First-principles data

compound & space group & system & theory & remark & result \\
\hline
tetragonal MnNb₂Zr & P4/mmm & [110] axis strained uniaxially by +1.5% & r2SCAN & - & density of states within about 0.2 eV of the Fermi level 0.906 states/eV per atom; mean Fermi velocity 3.736 10⁵ m/s; energy relative to the unstrained cell 0.387 meV/atom; uniaxial stress, positive in tension 0.694 GPa \\
tetragonal CuNi₃Pt₄ & P4/mmm & - & r2SCAN & - & volume 13.2 Å³/atom \\
tetragonal KNaPo & P4/nmm & - & PBEsol & doubtful & hole mass (harmonic mean over directions) 0.448 m_e \\
TlAgMnSnCl6 & R3 & - & LDA & - & largest spin moment on one atom 4.170 μB \\